crystal; symmetry; system; theory; remark; result
ZrTi4N5; R-3m; -; DFT (r2SCAN); -; "lattice parameter a 3.045 angstrom; lattice constant c 37.33 angstrom"
InGaAl2P4; R3m; -; DFT (PBEsol); -; "lattice parameter a 3.933 angstrom; lattice constant c 38.59 angstrom"
Na4OBr2; I4/mmm, No. 139; F atom occupying an O lattice site, on 1 of 5 sublattice sites; DFT-LDA; -; "lattice parameter a 4.446 angstrom; lattice constant c 14.57 angstrom; doped-site bond distance d_avg, averaged over the 6 nearest neighbours 2.319 angstrom; relative change in mean atomic volume 2.586 %"
MnFeNi6; P4/mmm, No. 123; Li atom occupying a Ni lattice site (next to 4 Mn and 8 Ni), biaxial ε_∥ = -2% on (001), 4.17% Li; DFT (PBEsol); -; "lattice parameter a 3.429 angstrom; lattice constant c 7.162 angstrom; doped-site bond distance d_avg, averaged over the 12 nearest neighbours 2.482 angstrom; relative change in mean atomic volume 0.046 %"
PtNi3Ge2Si2; Pm; Cu substituting for Ni (site 6 of 6), 16.7% Cu; DFT (PBEsol); -; "lattice parameter a 5.269 angstrom; lattice constant b 3.503 angstrom; lattice constant c 11.67 angstrom; doped-site bond distance d_avg, averaged over the 10 nearest neighbours 2.637 angstrom; relative change in mean atomic volume 1.442 %"
Hg2Zn2STe3; Pm, No. 6; -; DFT (PBEsol); -; "lattice parameter a 7.471 angstrom; lattice constant b 4.319 angstrom; lattice constant c 7.562 angstrom"
2H-MoS2; P63/mmc; As substituting for S, under +2% of biaxial strain in the (0001) plane, 6.25% As; PBE+D3(BJ); -; "lattice parameter a 3.211 angstrom; lattice constant c 11.83 angstrom; doped-site bond distance d_avg, averaged over the 3 nearest neighbours 2.532 angstrom; relative change in mean atomic volume -1.327 %"
La2Pd3IrGe4; P4mm; -; DFT (PBE); -; "lattice parameter a 4.419 angstrom; lattice constant c 10.07 angstrom"
LiB2C4; Cmmm; Al substituting for B, 1 in 8; DFT (PBE); -; "lattice parameter a 4.516 angstrom; lattice constant b 7.954 angstrom; lattice constant c 3.874 angstrom; doped-site bond distance d_avg, averaged over the 3 nearest neighbours 2.077 angstrom; relative change in mean atomic volume 1.865 %"
Sn2Si3; C2/m, No. 12; In atom occupying a Sn lattice site (next to 3 Si and 1 Sn), 25% In doping; DFT (r2SCAN); -; "lattice parameter a 21.57 angstrom; lattice constant b 4.063 angstrom; lattice constant c 6.009 angstrom; doped-site bond distance d_avg, averaged over the 4 nearest neighbours 2.665 angstrom; relative change in mean atomic volume -0.132 %"
MgZnF4; Cmmm, No. 65; -; DFT-LDA; -; "lattice parameter a 6.485 angstrom; lattice constant b 6.516 angstrom; lattice constant c 3.055 angstrom"
Fe3Co2Pt; P2/m, No. 10; Ni atom occupying a Co lattice site (14-fold site), 12.5% Ni doping; DFT (PBE); doubtful: the cells may differ in a second way, such as a distortion that only some of them made, so their differences needn't come from the stated change; "lattice parameter a 6.494 angstrom; lattice constant b 2.768 angstrom; lattice constant c 8.490 angstrom; doped-site bond distance d_avg, averaged over the 14 nearest neighbours 2.692 angstrom; relative change in mean atomic volume -0.174 %"
InGaAs2; P3m1, No. 156; Sn atom occupying an In lattice site (site 1 of 2), on 1 of 8 sublattice sites; DFT (r2SCAN); -; "lattice parameter a 4.168 angstrom; lattice constant c 13.72 angstrom; doped-site bond distance d_avg, averaged over the 4 nearest neighbours 2.640 angstrom; relative change in mean atomic volume 0.783 %"
PdCo3Si8; Cmmm, No. 65; -; DFT-LDA; -; "lattice parameter a 7.568 angstrom; lattice constant b 10.88 angstrom; lattice constant c 3.761 angstrom; mass per unit volume 5.448 g/cm^3; mean NN distance 2.285 angstrom; average distance from Co to its 8 nearest neighbors 2.292 angstrom"
CdZn5O6; Pmm2, No. 25; Ni atom occupying a Zn lattice site (site 1 of 3), on 1 of 10 sublattice sites; DFT (PBE); -; "lattice parameter a 3.314 angstrom; lattice constant b 10.16 angstrom; lattice constant c 4.637 angstrom; doped-site bond distance d_avg, averaged over the 4 nearest neighbours 1.985 angstrom; relative change in mean atomic volume -0.506 %"
SnSi3Ge4; P-43m, No. 215; Al atom occupying a Sn lattice site, on 1 of 4 sublattice sites; DFT (PBEsol); -; "lattice parameter a 5.654 angstrom; doped-site bond distance d_avg, averaged over the 4 nearest neighbours 2.436 angstrom; relative change in mean atomic volume -1.179 %"
Ga4TeSe2S; P3m1, No. 156; Si atom occupying a Ga lattice site (site 1 of 4), on 1 of 16 sublattice sites; PBE+D3(BJ); -; "lattice parameter a 3.821 angstrom; lattice constant c 15.87 angstrom; doped-site bond distance d_avg, averaged over the 4 nearest neighbours 2.538 angstrom; relative change in mean atomic volume -0.454 %"
A7 elemental antimony; -; Ge at a substitutional site, on 1 of 32 sublattice sites; DFT (r2SCAN); -; "lattice parameter a 4.304 angstrom; lattice constant c 11.69 angstrom; doped-site bond distance d_avg, averaged over the 6 nearest neighbours 3.072 angstrom; relative change in mean atomic volume -0.688 %"
rock-salt strontium monosulfide; Fm-3m, No. 225; N atom occupying a S lattice site, on 1 of 27 sublattice sites; DFT (r2SCAN); -; "lattice parameter a 6.022 angstrom; doped-site bond distance d_avg, averaged over the 6 nearest neighbours 2.884 angstrom; relative change in mean atomic volume -1.041 %"
Ge5C; P-62m; -; DFT (PBE); -; "lattice parameter a 6.590 angstrom; lattice constant c 6.138 angstrom"
GaAlN2; P4/mmm, No. 123; biaxially strained by +0.8% in the (001) plane; DFT (PBEsol); -; "lattice parameter a 2.951 angstrom; lattice constant c 4.114 angstrom"
C15 CaPt2; Fd-3m; Au substituting for Pt, 25% Au; DFT (r2SCAN); -; "lattice parameter a 7.735 angstrom; doped-site bond distance d_avg, averaged over the 6 nearest neighbours 2.734 angstrom"
In2Ga2P3As; R3m, No. 160; Ge atom occupying a P lattice site (site 1 of 3), 8.33% Ge doping; DFT (PBE); -; "lattice parameter a 4.088 angstrom; lattice constant c 40.66 angstrom; doped-site bond distance d_avg, averaged over the 4 nearest neighbours 2.508 angstrom; relative change in mean atomic volume 0.598 %"
WMoC; P3m1, No. 156; -; DFT (PBEsol); -; "lattice parameter a 3.034 angstrom; lattice constant c 4.638 angstrom"